Computed values

crystal	symmetry	system	method	remark	isotropic ¹¹⁹Sn hyperfine coupling a [MHz]	axial ¹¹⁹Sn hyperfine coupling b (A∥ = a + 2b) [MHz]
rutile SnO2	P42/mnm	F on O's site next to In on Sn's site, charge +1, spin 1/2, about Cs symmetry, nucleus: Sn with 6 O at 2.05 to 2.08 Å, 4.87 Å from the atom with the most spin, mean of 2 alike	DFT-HSE06	the isotropic part lacks core polarization	13.8	-0.79